Computed values

Task: estimate the transition-state theory on optB88-vdW//r²SCAN+rVV10 result for the reaction O-H* + RuO4 → O-RuO3(OH)* on hydroxylated monoclinic HfO2(-111), with 2.3 terminal OH and 2.3 bridging OH per nm² (1.31 nm² cell, gas at 10 Pa) (remark: r2SCAN+rVV10 missed its lab check on sticking probabilities; a lower path may exist; the adsorbed and transition states count from slightly different forms of the surface; the reference surface relaxed to a lower form; the surface rearranged as it relaxed).
Answer: Arrhenius activation energy of the reaction from the adsorbed state at 250 °C 1.05 eV, log k (base 10, k in s⁻¹) for the surface reaction from the adsorbed state at 250 °C 3.0 and log10 of the gross forward rate per site in s⁻¹ at 250 °C, not corrected for the reverse reaction 0.2